Simulation summary

Compound; Symmetry; Case; Theory; Remark; Result
Cd₄Zn₂Se₂Te₃S; P1, no. 1; under biaxial strain of +1% in the (100) plane; DD-r2SCANH; -; computed direct band gap 1.821 eV
SrZnSO5; C2/c; -; PBEsol; -; effective mass of electrons 0.36 m_0
GaIn₂AlN₄; I4̄, no. 82; -; HSE06; -; computed band-gap energy 2.08 eV
HgCu₃O₂; P2, no. 3; -; PBEsol; without LO-TO splitting; top zone-centre optical mode 678 cm-1
In₂Al₃P₅; I4̄m2, no. 119; -; PBEsol; -; bulk modulus B_0 79 GPa
Ba₂Ca₂InGa₃Al₄; I4mm, no. 107; -; PET-OMat-S (machine-learned potential); -; bulk modulus B_0 29 GPa
Au₃Li; P4/mmm, no. 123; constrained to the Au₃Zn lattice; BEEF-vdW; without LO-TO splitting; top zone-centre optical mode 419 cm-1
HfZr4Cu; P4/mmm; on the lattice of HfZr4Ag; HSE06; -; D(E) averaged from about 0.2 eV below to about 0.2 eV above E_F 0.875 states/eV per atom
In2AsAlSb4; Pm; -; PET-MAD-S 1.6 (machine-learned potential); -; volume per atom 33.1 A^3/atom
Ca₆Si₂O; Fm3̄m, no. 225; -; r2SCANh; -; computed direct band gap 0.945 eV
Ni₅AuSn₆; R3̄, no. 148; under biaxial strain of -0.75% in the (0001) plane; PBEsol; -; "D(E) averaged from about 0.4 eV below to about 0.4 eV above E_F 0.476 states/eV per atom; elastic strain energy 1.150 meV atom⁻¹; avg. in-plane stress (+ = tension) -1.401 GPa"
Cr₃Si; Fm3̄m, no. 225; -0.8% axial strain in the [001] direction; r²SCAN; doubtful; "D(E) averaged from about 0.2 eV below to about 0.2 eV above E_F 0.632 states/eV per atom; average Fermi velocity 2.530 10⁵ m/s; near-E_F spin polarization -99.98 %; largest on-site spin moment 2.043 Bohr magnetons; elastic strain energy 0.410 meV atom⁻¹; tension-positive uniaxial stress -1.512 GPa"
Ti₄InC₂S; P6̄m2, no. 187; -; PBEsol; -; "D(E) averaged from about 0.2 eV below to about 0.2 eV above E_F 0.282 states/eV per atom; modulus of rigidity (Hill average) 121.6 GPa; Young's modulus (Voigt–Reuss–Hill average) 290.9 GPa; elastic tensor component C11 330.4 GPa; elastic tensor component C12 77.14 GPa; elastic tensor component C13 80.11 GPa"
rock-salt MgSe; Fm3̄m, no. 225; -1.5% axial strain in the [111] direction; PBEsol; -; volume per atom 20.0 A^3/atom
CdHf₃N₄; Pm3̄m, no. 221; -; HSE12s; -; "D(E) averaged from about 0.2 eV below to about 0.2 eV above E_F 0.134 states/eV per atom; modulus of rigidity (Hill average) 155.3 GPa; Young's modulus (Voigt–Reuss–Hill average) 389.1 GPa; elastic tensor component C11 480.8 GPa; elastic tensor component C12 152.5 GPa; elastic tensor component C44 149.7 GPa"
Nb4TaMo; P-3m1; -; AM05; -; D(E) averaged from about 0.2 eV below to about 0.2 eV above E_F 1.264 states/eV per atom
Ag₃AsSe₄; P4̄3m, no. 215; -; SevenNet-l3i5 (machine-learned potential); -; frequency of the lowest Γ-point optical mode (negative values denote imaginary frequencies) 21.48 cm-1
InGa₂AlSb₄; R3m, no. 160; -; MS2; doubtful: it includes the strain energy of another functional's geometry; formation energy -0.12 eV atom⁻¹
ZrTi2CuN; P4/mmm; -; LDA; without LO-TO splitting; top zone-centre optical mode 726 cm-1
WMo3S6Te2; P3m1; +1.2% biaxial strain in the (0001) plane; r2SCAN+rVV10; -; "elastic strain energy 4.381 meV atom⁻¹; avg. in-plane stress (+ = tension) 2.893 GPa"
NaIr₂; Fd3̄m, no. 227; -; HISS; -; volume per atom 16.6 A^3/atom
MgPtNiAl; F4̄3m, no. 216; -; HSE06; -; formation energy -0.79 eV atom⁻¹
V₂TiReS₈; Pmm2, no. 25; -; LAK; -; magnetic moment per atom 0.09 μB/atom
V₄Mo; R3̄m, no. 166; under an applied pressure of 4 GPa; r²SCAN; -; computed band-gap energy 0.00 eV